compound, system, functional, remark, normal stress (at 0% strain) [GPa], normal stress (at 3% strain) [GPa], normal stress (at 6% strain) [GPa], normal stress (at 9% strain) [GPa], normal stress (at 12% strain) [GPa], normal stress (at 15% strain) [GPa]
fcc Cu bicrystal with substitutional Ni at its Σ5 (310)[001] symmetric tilt boundary, "0.20 nm² of GB area per Ni atom, stretched perpendicular to the GB plane at 0 K, in-plane lattice parameters fixed, bicrystal of 40 sites, 3.6 Å minimum width, GBs 12 Å apart, strain measured from the undoped bicrystal length, tension taken as positive", r2SCAN, "the boundary hardly binds this guest, so it's unlikely to reach this coverage", 1.5, 6.7, 10.5, 13.4, 15.7, 16.6